Computed values

AlFeLa₂O₆ (space group R-3) (under biaxial strain of +0.8% in the (0001) plane) was studied in DFT (PBEsol) (remark: doubtful: the cell may not be fully relaxed), where its strain-induced change in total energy equals 6.833 meV atom⁻¹ and its average in-plane stress (tensile positive) equals 3.942 GPa. Pb2ZrRuO6 (space group R3m) was studied in DFT (PBE), where its density equals 8.520 g/cm³, its avg. NN distance rNN equals 2.126 Å, its cell parameter a equals 5.764 Å, its lattice constant c equals 14.28 Å and its average Ru-site bond length (6 nearest neighbors) equals 1.996 Å. SnMo₃S₈ (space group Pmm2) (under biaxial strain of -1.2% in the (010) plane) was studied in GFN1-xTB (tight binding) (remark: doubtful: it relaxed to a cell whose proportions differ from the given one's by over 8%), where its density of states within about 0.4 eV of the Fermi energy equals 0.176 states/eV per atom, its strain-induced change in total energy equals 2.995 meV atom⁻¹ and its average in-plane stress (tensile positive) equals -2.258 GPa. Nb₅HfN₆ (space group R32) was studied in PET-MAD-S 1.6 (machine-learned potential), where its average volume per atom equals 10.8 Å³ per atom. AlGa₅As₆ (space group Cm) (under biaxial strain of +1.5% in the (001) plane) was studied in revPBE+D3, where its directional harmonic mean hole mass ⟨1/mh*⟩⁻¹ equals 0.070 m0. As measured, Ba2Sb (La2Sb type, I4/mmm) has a density of 5.23 g/cm³ (X-ray diffraction). Ba₂Sb (space group Pnma) was studied in DFT (PBE), where its density equals 5.066 g/cm³, its avg. NN distance rNN equals 3.551 Å, its cell parameter a equals 8.721 Å, its b-axis lattice constant equals 5.292 Å, its lattice constant c equals 11.26 Å and its average Sb-site bond length (9 nearest neighbors) equals 3.706 Å. Ca2BiNbO6 (space group Pmm2) was studied in DFT (PBEsol) (remark: doubtful), where its directional harmonic mean hole mass ⟨1/mh*⟩⁻¹ equals 1.172 m0. YSc2InN4 (space group I4/mmm) was studied in DFT (PBEsol), where its elastic tensor component C33 equals 339.7 GPa, its elastic tensor component C44 equals 126.2 GPa, its Poisson's ratio (Voigt–Reuss–Hill average) equals 0.235, its polycrystalline longitudinal sound velocity equals 7.751 km/s, its transverse sound velocity vt of the polycrystalline aggregate equals 4.561 km/s and its θD from elastic constants equals 650.5 K.